Computed values

Formula  Case  Method  Remark  Log10 of the rate constant of the reaction from the adsorbed state in s⁻¹ (250 °C)
amorphous SiO2 with 4.1 OH/nm²  reaction O-[C4H12NSi]* + Hf(NO3)4 → O-Hf(NO3)3* + [C4H12NSi]NO3 at a full inhibitor layer of bis(dimethylamino)dimethylsilane (bound by SiMe2(NMe2)2 + H* → SiC4H12N* + C2H7N; 2.1 per nm²), less one molecule per cell,, A = 1.45 nm², P = 10 Pa  transition-state theory on HSE06-D3(BJ)//r²SCAN+rVV10  not checked against measurements; one patch of a glass that a learned potential made; the reference layer relaxed to a lower form; the slab has a lower form; with estimated vibrations  -9.9
Si-H/NH-terminated β-Si3N4(0001) (6.0 and 6.0 nm⁻², respectively)  reaction N-H* + HfCl4 → N-HfCl3* + HCl, A = 1.50 nm², P = 10 Pa  transition-state theory on ωB97M-V//r²SCAN+rVV10  r2SCAN+rVV10 missed its lab check on sticking probabilities; a lower path may exist; with estimated vibrations  -10.7
amorphous Al2O3 with 7.2 OH per nm²  reaction O-H* + Ru(tmm)(CO)3 → O-Ru(CO)3(tmm·H)* (Ru(tmm)(CO)3 = tricarbonyl(trimethylenemethane)ruthenium) at a full inhibitor layer of ethanol (bound by EtOH + OH* → C2H5O* + H2O; 5.4 per nm²), 1.11 nm² cell, gas at 10 Pa  transition-state theory on optB88-vdW//r²SCAN+rVV10  not checked against measurements; from a constrained structure, not a true saddle; one patch of a glass that a learned potential made; the slab has a lower form; with estimated vibrations  -32.2
clean Ru(0001)  reaction Ru(acac)2(CO)2 → Ru(acac)(CO)2* + acac* (Ru(acac)2(CO)2 = bis(acetylacetonato)dicarbonylruthenium), A = 1.57 nm², P = 10 Pa  transition-state theory on optB88-vdW//r²SCAN+rVV10  r2SCAN+rVV10 missed its lab check on sticking probabilities; a higher saddle may lie on the way; crowded by its periodic images; the adsorbed molecule has a nearly broken bond; with estimated vibrations  6.2